Computed values

Q: What does one-shot HSE06 on r²SCAN+rVV10 orbitals and geometries give for a polar o-phase (Pca21) ZrO₂ (001) film with 6 layers of metal ions and vacuum on both sides (polar axis along c, 3 H₂O adsorbed on each surface and 1 H⁺ transferred from the positive to the negative surface per 27 Å² cell) (remark: not checked against measurements; rough, as the bare film leaves this phase)?
A: The energy change from the bare film (per cell, taking up H2O, negative if favorable) is -5.467 eV.

Q: What does LDA on r²SCAN+rVV10 geometries give for a free-standing (100) film of 8 cation layers cut from tetragonal (P42/nmc) Hf0.5Zr0.5O2 (indexed on a 3.6 × 3.6 × 5.2 Å cell, Hf and Zr in alternate planes, with 5 H2O taken up on each face per 37 Å² cell) (remark: the same calculation in r2SCAN+rVV10 missed its lab check; the bare film is only metastable; it may have no barrier to the lower form; only metastable)?
A: The energy change from the bare film (per H2O taken up, negative if favorable) is -1.539 eV.

Q: What does r²SCAN+rVV10 give for a polar o-phase (Pca21) HfO₂ (001) film with 3 layers of metal ions and vacuum on both sides (polar c axis, F⁻ adsorption on the positive face and F-for-O substitution on the negative face, 1 of each per 26 Å² surface cell) (remark: not checked against measurements; the bare film is only metastable)?
A: The energy change from the bare film (per pair of charges put on the faces, taking up HF and giving off H2O, negative if favorable) is -4.381 eV and the change in ionisation energy from the bare film (from the bulk band edge, mean of both faces) is -0.08 eV.

Q: What does r²SCAN+rVV10 give for a substrate-free film with 6 layers of cations cut parallel to (001) from a theta-phase Al₂O₃ crystal (C2/m) (Miller indices referred to a 11.8 × 2.9 × 5.6 Å cell, 2×1 surface cell, 2 NH₃ adsorbed per 34 Å² cell on each surface) (remark: not checked against measurements)?
A: The energy change from the bare film (per NH3 taken up, negative if favorable) is -1.861 eV.

Q: What does r²SCAN+rVV10 give for an unsupported w-AlN(0001) film (P6_3mc, 6 cation layers) (2×2 cell (33 Å²), adsorbed ion pairs at 2 per cell, Cl⁻ on the positive face, H⁺ on the negative face) (remark: not checked against measurements; includes the effect of the field from its faces' net charge; the bare film is only metastable)?
A: The energy change from the bare film (per pair of charges put on the faces, taking up HCl, negative if favorable) is -6.178 eV.